{"compound": "monoclinic Co4 Ru3", "space_group": "C2/m", "method": "PET-OMat-S (machine-learned potential)", "lowest optical phonon at the zone centre (negative if imaginary) [cm⁻¹]": 121.8}